B₄NP₂Sb in P3m1, #156 by PBEsol => heat of formation 0.1 eV/atom
Al₃Bi₇In₂Tl₂ in R3m, #160 by SevenNet-0 (machine-learned potential) => heat of formation 0.1 eV/atom
LaLuAu2O6 in R32 by PBEsol+D3(BJ) (remark: doubtful: it includes the strain energy of another functional's geometry) => heat of formation -1.6 eV/atom
As₅GaIn₇Sb₃ in R3m, #160 by PET-MAD-S 1.6 (machine-learned potential) => heat of formation -0.3 eV/atom
zinc diarsenide in I4₁22, #98 by LDA => heat of formation -0.1 eV/atom; vs measured: ZnAs2 (P21/c): formation enthalpy = -0.11 eV/atom (298 K)
As₂AuCs₅ in R3̄m, #166 by PBEsol => heat of formation -0.4 eV/atom
Ag₄AuSb₂Sn in P4̄m2, #115 by PBEsol => heat of formation 0.0 eV/atom
As₄BGa₄Sb in Imm2, #44 by r2SCAN => heat of formation -0.2 eV/atom
HgS₄Sn₂Zn in Cm, #8 by MACE-MPA-0 (machine-learned potential) => heat of formation -0.4 eV/atom
CuIrLa in Imma, #74 by HSE06 => heat of formation -0.5 eV/atom
Sr2CoIn2O6 in C2/m by TPSS (remark: doubtful: it includes the strain energy of another functional's geometry) => heat of formation -1.6 eV/atom
Ni2Al3 in I4/mmm by PBEsol => heat of formation -0.5 eV/atom; vs measured: Ni2Al3 (hexagonal, P-3m1): formation enthalpy = -282.4 kJ/mol (298 K)
Bi₂SnZr₃ in Cmcm, #63 by HSE06 => heat of formation -0.5 eV/atom
chromium tritelluride in P2₁/m, #11 by MS1 (remark: doubtful: it includes the strain energy of another functional's geometry) => heat of formation -0.1 eV/atom
As₃OZr₄ in Cmmm, #65 by SOGGA => heat of formation -1.3 eV/atom
CCoFe₂Y in P4/mmm, #123 by RPA@PBEsol (remark: doubtful: it includes the strain energy of another functional's geometry) => heat of formation 0.0 eV/atom